Simulation summary

When F2Ga2O4Si [Pnma] is calculated with DFT-r2SCAN, the mean Bader effective charge QB of Ga is 2.13 e, the mean Bader effective charge QB of Si is 3.32 e, the mean Bader effective charge QB of O is -1.51 e and the mean Bader effective charge QB of F is -0.77 e.
We ran DFT-r2SCAN on Cr2SiV [Ama2] and found that its mean Bader effective charge QB of V is 0.74 e, its mean Bader effective charge QB of Cr is 0.18 e and its mean Bader effective charge QB of Si is -1.11 e.
We ran DFT-r2SCAN on Ag7Mg3Zn2 [I4/mmm] and found that its mean Bader effective charge QB of Mg is 1.57 e, its mean Bader effective charge QB of Ag is -0.66 e and its mean Bader effective charge QB of Zn is -0.07 e.
We ran DFT-r2SCAN on Ti2V2In [I4/mmm] and found that its mean Bader effective charge QB of Ti is 0.74 e, its mean Bader effective charge QB of V is -0.23 e and its mean Bader effective charge QB of In is -1.01 e.
We ran r2SCAN+rVV10 on C14H10IN3O2 [P-1] and found that its mean Bader effective charge QB of C is 0.09 e, its mean Bader effective charge QB of H is 0.09 e, its mean Bader effective charge QB of O is -0.50 e, its mean Bader effective charge QB of N is -0.43 e and its mean Bader effective charge QB of I is 0.13 e.
When AuCuPd2 [P4/mmm] is calculated with DFT-r2SCAN, the mean Bader effective charge QB of Pd is -0.06 e, the mean Bader effective charge QB of Cu is 0.38 e and the mean Bader effective charge QB of Au is -0.26 e.
When O3RhY [Pnma] is calculated with DFT-r2SCAN, the mean Bader effective charge QB of Y is 2.24 e, the mean Bader effective charge QB of Rh is 1.30 e and the mean Bader effective charge QB of O is -1.18 e.
We ran DFT-r2SCAN on Au2Ga3Pd [Pmc21] and found that its mean Bader effective charge QB of Pd is -0.57 e, its mean Bader effective charge QB of Au is -0.60 e and its mean Bader effective charge QB of Ga is 0.59 e.